When TaNCl (Pmmn) is calculated with r2SCAN+rVV10, the crystal density is 7.37 g/cc, the ΔE vs. competing phases is 70 meV atom⁻¹, the cohesive energy of the solid is 6.24 eV per atom and the N(EF) is 0.31 per eV per atom.